Task: estimate the r2SCAN result for a Ga vacancy near the interface of Si3N4 on the polar faces of Al0.25Ga0.75N (3.2 Å into the Al0.25Ga0.75N from interface 1, the metal face, (0001), of Al0.25Ga0.75N against Si3N4) (remark: one site in one model; a metastable level in HSE06; the defect moves or rebonds away from this site; includes a wider rearrangement of the stack; a broken-symmetry spin state; the same calculation in HSE06 missed its lab check).
Answer: Fermi level position above the Al₀.₂₅Ga₀.₇₅N VBM where the stable charge state changes between +2 and +1 0.41 eV

Q: What does HSE06 give for interstitial H near the interface of SiO2 on the polar faces of Al0.25Ga0.75N (3.6 Å into the amorphous SiO2 from interface 2, the N face, (000-1), of Al0.25Ga0.75N against SiO2, bonded to 1 O at charge +1, bonded to 1 Ga at charge -1) (remark: one site in one model; includes a wider rearrangement of the stack; this method missed its lab check)?
A: The Fermi level position above the Al₀.₂₅Ga₀.₇₅N VBM where the stable charge state changes between +1 and -1 is 3.38 eV, the thermodynamic transition level (+1/-1), energy below the conduction band edge of Al₀.₂₅Ga₀.₇₅N is 0.34 eV, the defect level (+1/-1) above EV of a-SiO₂ is 4.22 eV and the conduction band minimum of amorphous SiO₂ minus the (+1/-1) charge transition level is 3.25 eV.

Q: What does HSE06 give for an Al vacancy near the interface of pseudomorphic Al0.25Ga0.75N on GaN(0001) (4.2 Å into the Al0.25Ga0.75N from interface 1, the Ga face, (0001), of GaN against Al0.25Ga0.75N, at a site bonded to 4 N) (remark: one site in one model; the defect moves or rebonds away from this site; this method missed its lab check)?
A: The Fermi level position above the Al₀.₂₅Ga₀.₇₅N VBM where the stable charge state changes between +3 and +2 is 1.07 eV, the thermodynamic transition level (+3/+2), energy below the conduction band edge of Al₀.₂₅Ga₀.₇₅N is 2.64 eV, the Fermi level position above the GaN VBM where the stable charge state changes between +2 and 0 is 0.90 eV, the thermodynamic transition level (+2/0), energy below the conduction band edge of GaN is 2.31 eV, the Fermi level position above the Al₀.₂₅Ga₀.₇₅N VBM where the stable charge state changes between +2 and 0 is 1.08 eV and the thermodynamic transition level (+2/0), energy below the conduction band edge of Al₀.₂₅Ga₀.₇₅N is 2.64 eV.

Q: What does HISS give for H_i near the Al₂O₃/Al₀.₂₅Ga₀.₇₅N(0001) interface (5.0 Å into the Al0.25Ga0.75N from interface 2, the N face, (000-1), of Al0.25Ga0.75N against Al2O3, bonded to 1 N at charge +1, bonded to 1 Al + 2 Ga at charge -1) (remark: one site in one model; the same calculation in HSE06 missed its lab check)?
A: The Fermi level position above the Al₀.₂₅Ga₀.₇₅N VBM where the stable charge state changes between +1 and -1 is 3.48 eV.